Simulation summary

LiHg2InSe2S2 [P-4] by r2SCAN meta-GGA -> mean atomic volume 26 Å³ per atom
NbSnS2Se2 [P-3m1, trigonal], (0001) plane strained biaxially by +0.5% by PBEsol+DMFT -> largest persistent d-electron local moment in the paramagnet 0.204 Bohr magnetons, max. instantaneous d moment 1.713 Bohr magnetons, ratio of the quasiparticle effective mass to the band mass 1.154
NaLiBeGeSe4 [I-4], +1% uniaxial strain along [001] by r2SCAN meta-GGA -> conduction-band effective mass 0.69 m_0
RuCo2NiAl2 [P3m1], at 2.5 GPa by DFT-LDA (remark: doubtful) -> mean atomic volume 11 Å³ per atom